DFT results

argon–niobium neutral-atom pair in isolation, lowest electronic state found, relative to the separate atoms by scalar-relativistic ωB97M-V (remark: not checked against measurements) => V(r = 2 Å) 2.465 eV, V(r = 2.2 Å) 0.952 eV, V(r = 2.4 Å) 0.337 eV, V(r = 2.6 Å) 0.117 eV, V(r = 2.8 Å) 0.052 eV
an isolated pair of neutral Re and Bi atoms, lowest electronic state found, relative to the separate atoms by scalar-relativistic LDA (remark: not checked against measurements) => V(r = 0.45 Å) 8118.4 eV, V(r = 0.5 Å) 5630.8 eV, V(r = 0.6 Å) 2923.4 eV, V(r = 0.7 Å) 1634.8 eV, V(r = 0.8 Å) 955.3 eV, V(r = 0.9 Å) 578.7 eV
krypton–hafnium neutral-atom pair in isolation, lowest electronic state found, relative to the separate atoms by scalar-relativistic ωB97M-V (remark: not checked against measurements; lacks spin-orbit coupling, which matters here) => V(r = 1.8 Å) 10.45 eV, V(r = 2 Å) 5.112 eV, V(r = 2.2 Å) 2.558 eV, V(r = 2.4 Å) 1.281 eV, V(r = 2.6 Å) 0.675 eV, V(r = 2.8 Å) 0.380 eV
beryllium–tungsten neutral-atom pair in isolation, lowest electronic state found, relative to the separate atoms by scalar-relativistic Hartree-Fock (remark: not checked against measurements; lacks spin-orbit coupling, which matters here) => V(r = 0.7 Å) 162.7 eV, V(r = 0.8 Å) 99.83 eV, V(r = 0.9 Å) 62.17 eV, V(r = 1 Å) 39.64 eV, V(r = 1.1 Å) 26.25 eV, V(r = 1.2 Å) 18.29 eV
sodium–lanthanum neutral-atom pair in isolation, lowest electronic state found, relative to the separate atoms by scalar-relativistic MP2 (remark: not checked against measurements) => V(r = 0.2 Å) 10784.9 eV, V(r = 0.25 Å) 6647.1 eV, V(r = 0.3 Å) 4415.9 eV, V(r = 0.35 Å) 3049.8 eV, V(r = 0.4 Å) 2145.0 eV, V(r = 0.45 Å) 1548.3 eV
calcium–hafnium neutral-atom pair in isolation, lowest electronic state found, relative to the separate atoms by scalar-relativistic LDA (remark: not checked against measurements) => V(r = 0.7 Å) 595.1 eV, V(r = 0.8 Å) 355.5 eV, V(r = 0.9 Å) 217.6 eV
an isolated pair of neutral As and Tc atoms, lowest electronic state found, relative to the separate atoms by scalar-relativistic MP2 (remark: not checked against measurements) => V(r = 1.8 Å) 0.091 eV, V(r = 2 Å) -2.648 eV, V(r = 2.2 Å) -1.833 eV
an isolated pair of neutral P and Cr atoms, lowest electronic state found, relative to the separate atoms by scalar-relativistic CCSD(T) (remark: not checked against measurements; less sure, as one determinant describes the pair poorly) => V(r = 1.1 Å) 40.25 eV
an isolated pair of neutral Kr and La atoms, lowest electronic state found, relative to the separate atoms by scalar-relativistic r²SCAN (remark: not checked against measurements) => V(r = 0.35 Å) 7928.8 eV, V(r = 0.4 Å) 5418.6 eV, V(r = 0.45 Å) 3849.3 eV, V(r = 0.5 Å) 2837.6 eV, V(r = 0.6 Å) 1646.1 eV, V(r = 0.7 Å) 975.0 eV
magnesium–chromium neutral-atom pair in isolation, lowest electronic state found, relative to the separate atoms by scalar-relativistic PBE0 (remark: not checked against measurements) => V(r = 0.45 Å) 830.1 eV, V(r = 0.5 Å) 606.9 eV, V(r = 0.6 Å) 352.0 eV, V(r = 0.7 Å) 223.4 eV, V(r = 0.8 Å) 148.7 eV, V(r = 0.9 Å) 98.57 eV
carbon–silicon neutral-atom pair in isolation, lowest electronic state found, relative to the separate atoms by scalar-relativistic MP2 (remark: not checked against measurements) => V(r = 0.3 Å) 918.7 eV, V(r = 0.35 Å) 639.8 eV, V(r = 0.4 Å) 453.9 eV, V(r = 0.45 Å) 328.1 eV, V(r = 0.5 Å) 241.9 eV, V(r = 0.6 Å) 139.3 eV
nickel–lanthanum neutral-atom pair in isolation, lowest electronic state found, relative to the separate atoms by scalar-relativistic MP2 (remark: not checked against measurements) => V(r = 1 Å) 140.8 eV, V(r = 1.3 Å) 28.21 eV
selenium–antimony neutral-atom pair in isolation, lowest electronic state found, relative to the separate atoms by scalar-relativistic CCSD(T) (remark: not checked against measurements) => V(r = 1.3 Å) 55.75 eV, V(r = 1.4 Å) 36.43 eV, V(r = 1.5 Å) 23.16 eV, V(r = 1.6 Å) 14.00 eV, V(r = 1.8 Å) 3.494 eV, V(r = 2 Å) -1.053 eV
an isolated pair of neutral Mg and Hf atoms, lowest electronic state found, relative to the separate atoms by scalar-relativistic CCSD(T) (remark: not checked against measurements; lacks spin-orbit coupling, which matters here) => V(r = 1.5 Å) 16.31 eV, V(r = 1.6 Å) 11.68 eV, V(r = 1.8 Å) 6.586 eV, V(r = 2 Å) 3.725 eV, V(r = 2.2 Å) 1.788 eV, V(r = 2.8 Å) -0.151 eV
molybdenum–cadmium neutral-atom pair in isolation, lowest electronic state found, relative to the separate atoms by scalar-relativistic CCSD(T) (remark: not checked against measurements) => V(r = 0.9 Å) 348.6 eV, V(r = 1 Å) 218.9 eV, V(r = 1.1 Å) 142.1 eV, V(r = 1.2 Å) 94.60 eV, V(r = 1.3 Å) 64.27 eV, V(r = 1.4 Å) 44.25 eV
rubidium–osmium neutral-atom pair in isolation, lowest electronic state found, relative to the separate atoms by scalar-relativistic MP2 (remark: not checked against measurements; lacks spin-orbit coupling, which matters here) => V(r = 1.8 Å) 5.275 eV, V(r = 2.2 Å) 0.622 eV, V(r = 2.4 Å) -0.268 eV, V(r = 2.6 Å) -0.765 eV